DFT results

Task: estimate the LDA result for a neutral hafnium vacancy defect (VHf) in HZO [I41/a] (24-atom simulation cell, with respect to the elemental phases) (remark: doubtful: it includes the strain energy of another functional's geometry).
Answer: defect formation energy 17.81 eV

Q: What does PBEsol give for Sn3AgCd2Sc3 [Amm2]?
A: The crystallographic density D_x is 6.963 g/cm³, the ⟨d_NN⟩ is 2.839 angstrom, the lattice parameter a is 4.266 angstrom, the unit-cell parameter b is 12.91 angstrom, the lattice constant c is 7.132 angstrom and the average distance d_avg from Ag to the 12 nearest atoms is 3.105 angstrom.